DFT (r2SCAN) run on Sc2InB3 [P-3m1, #164] finished: formation energy from the elements = -0.72 eV atom⁻¹
DFT (r2SCAN) run on ScZr2HgB5 [P-3m1] finished: formation energy from the elements = -0.90 eV atom⁻¹
DFT (r2SCAN) run on MgPt5Si [P4/mmm, #123] finished: formation energy from the elements = -0.61 eV atom⁻¹
r²SCAN+U+rVV10 run on copper dioxide [Pbca, #61] finished: formation energy from the elements = -0.42 eV atom⁻¹